First-principles data

| compound | space group | system | theory | remark | calculated widest gap near the Fermi level [eV] | calculated gap between filled and empty levels [eV] |
|---|---|---|---|---|---|---|
| Ga$_6$N$_3$P$_2$As | C222 | S substitutional on P, sublattice concentration 1/4 | DFT (LDA) | - | 0.438 | 0.000 |
| Cd$_3$ZnS$_4$ | Amm2 | neutral interstitial O atom, supercell size: 32 atoms | DD-RSH-CAM | - | 2.835 | 2.835 |
| Ba$_2$GeAs$_2$ | P2$_1$/c | S substitutional on As (site 2 of 2), sublattice concentration 1/16 | DFT-HSE06 | doubtful: a missing or small moment may come from starting with too little spin, or none | 0.796 | 0.000 |
| MgZn$_3$Sn$_2$O$_8$ | C2/m | neutral Zn vacancy (6-fold site), supercell size: 28 atoms | DFT-r2SCAN | - | 1.912 | 0.000 |